First-principles data

Formula, Symmetry, measured, Method, Result
Ga8Au3Sr2, I4/mmm, -, r2SCAN+rVV10, net magnetic moment μ 0.00 μB/atom
chalcopyrite AlCuTe2, -, density 5.5 g/cm³ (chalcopyrite), DFT-r2SCAN, mass density 5.24 g/cm³; energy relative to competing phases -46 meV per atom; cohesive energy E_c 3.43 eV/atom
BiLi2SbO6, C2, -, DFT-r2SCAN, net magnetic moment μ 0.00 μB/atom
Al2ZnSiP4, Pmn2_1, -, r2SCAN+rVV10, volume 19.6 Å3/atom